PBE run on Ti4CN3 (space group #123), -1% uniaxial deformation along [001] finished: a-axis length = 3.024 angstrom, unit-cell edge length c = 8.460 angstrom, density = 5.270 g/cm³, average nearest-neighbor distance = 2.106 angstrom, shortest center-to-vertex distance in the N coordination polyhedron = 2.098 angstrom, distance from nitrogen to the furthest atom in its first coordination sphere = 2.138 angstrom
PBEsol run on IrRuNa4O6 (space group #5), +0.5% uniaxial deformation along [100] finished: a-axis length = 5.452 angstrom, b-axis length = 9.376 angstrom, unit-cell edge length c = 5.572 angstrom, density = 5.945 g/cm³, average nearest-neighbor distance = 2.103 angstrom, shortest center-to-vertex distance in the Ir coordination polyhedron = 2.047 angstrom
r2SCAN+D3(BJ) run on RuO4 (space group #15), +0.8% uniaxial deformation along [001] finished: a-axis length = 9.137 angstrom, b-axis length = 4.302 angstrom, unit-cell edge length c = 8.338 angstrom, density = 3.751 g/cm³, average nearest-neighbor distance = 1.688 angstrom, shortest center-to-vertex distance in the O coordination polyhedron = 1.688 angstrom; vs measured: unstrained RuO4 (monoclinic, C2/c): density = 3.29 g/cm³ (relative density)
PBE run on InPt5P (space group #123), (110) plane strained biaxially by +0.5% finished: a-axis length = 3.998 angstrom, unit-cell edge length c = 7.112 angstrom, density = 16.38 g/cm³, average nearest-neighbor distance = 2.561 angstrom, shortest center-to-vertex distance in the In coordination polyhedron = 2.815 angstrom, distance from indium to the furthest atom in its first coordination sphere = 2.916 angstrom; vs measured: unstrained InPt5P (tetragonal, P4/mmm): a = 3.93, c = 6.95 Å